First-principles data

Q: What does PBEsol+DMFT give for the (11-20) surface of SrPdF6 (space group R-3m) (3.6 Å film)?
A: The max. long-lived d moment (PM state) is 0.000 μB and the instantaneous d-shell moment (maximum over sites) is 0.999 μB.

Q: What does SG4 give for a Zr-for-Nb substitution (Zr_Nb) in SrNbIr2Al (space group I-4m2) (1/5 substitution)?
A: The energy of substitution is -0.73 eV.

Task: estimate the r2SCAN result for Fe13CoIr2 (space group P4/mmm).
Answer: stiffness matrix element C13 156.1 GPa, stiffness matrix element C33 296.6 GPa, stiffness matrix element C44 119.1 GPa, maximum atom-resolved spin moment 2.951 μB, excess enthalpy over a mechanical mixture of P4/mmm Fe13Ir3 and P4/mmm Fe13Co3 1.190 meV per atom and Poisson's ratio ν_H in the Hill approximation 0.302

Task: estimate the BEEF-vdW result for the (10-10) surface of Sc3ZnGa3Ge2 (space group P-62m) (17.6 Å film).
Answer: vacuum work function 3.64 eV

Q: What does PBEsol give for a neutral Ta vacancy (V_Ta) in Sr3Ta2TiO9 (space group P-3m1) (30-atom cell, chemical potentials of the pure elements)?
A: The formation energy is 5.56 eV.

Task: estimate the PBEsol result for KCo2Se2 (space group I4/mmm).
Answer: average DOS within approximately ±0.4 eV of the Fermi level 0.850 states/eV per atom, degree of spin polarisation around E_F 22.68 %, G_H 28.79 GPa, Young's modulus (Voigt–Reuss–Hill average) 72.33 GPa, stiffness matrix element C11 110.3 GPa and stiffness matrix element C12 31.99 GPa

Q: What does PBEsol+DMFT give for a neutral Mn vacancy (V_Mn) (site 2 of 2) in Mn4AuC2As (space group P-6m2) (cell size N_atoms = 32)?
A: The max. long-lived d moment (PM state) is 2.504 μB and the instantaneous d-shell moment (maximum over sites) is 2.950 μB.

Q: What does r2SCAN-L give for a Sb-for-S substitution (Sb_S) (site 2 of 2) in selenium monosulfide (SeS) (space group P212121) (1/16 substitution)?
A: The M_tot per cell is 1 μB and the maximum atom-resolved spin moment is 0.278 μB.